DFT results

## wurtzite gallium mononitride (No. 186), defect pair of As substituting for N and Cd substituting for Ga (As_{N}–Cd_{Ga}), charge 0, spin 1/2, about Cs symmetry, nucleus: Ga with 4 N at 1.91 to 1.97 Å, 3.31 Å from the atom with the most spin
PBEsol on HSE06 geometries results
C_Q(⁶⁹Ga): -9.88 MHz
Voronoi spin population of the atom: 0.000 electrons